compound	symmetry	case	method	remark	surface energy [J/m2]
monoclinic Ca$_{23}$GaSn$_4$O$_{32}$(001) surface	Cm, no. 8	-	DFT-r2SCAN	may be polar	0.79
CdSc2S4	Fd-3m	(100) surface, another cut	DFT-r2SCAN	may be polar	0.80
orthorhombic Sc$_2$Al$_3$(120) surface	Fdd2, no. 43	-	r2SCAN+rVV10	-	1.55
cubic Nb$_3$Zn$_3$C(110) surface	Fd-3m, no. 227	-	DFT-r2SCAN	-	2.49
monoclinic CuPt$_2$S$_4$(10-1) surface	P2/m, no. 10	-	DFT-r2SCAN	-	0.79
trigonal SnSb$_2$Te$_3$(0001) surface	P3m1, no. 156	-	r2SCAN+rVV10	-	0.17
trigonal TiNb$_2$O$_6$(02-21) surface	P321, no. 150	-	DFT-r2SCAN	-	1.11
orthorhombic SrCaSn(112) surface	Pnma, no. 62	-	r2SCAN+rVV10	-	0.82
orthorhombic La$_2$Pd$_4$Ga$_3$(011) surface	Cmce, no. 64	-	DFT-r2SCAN	-	1.14
tetragonal CaMg$_8$Hg$_7$Zn$_{16}$S$_{32}$(101) surface	P-42m, no. 111	-	DFT-r2SCAN	-	0.48
triclinic Bi$_{15}$ScO$_{24}$(12-1) surface	P1, no. 1	-	DFT-r2SCAN	-	0.25
C36 ZrFe$_2$(10-12) surface	P6$_3$/mmc, no. 194	-	DFT-r2SCAN	-	2.47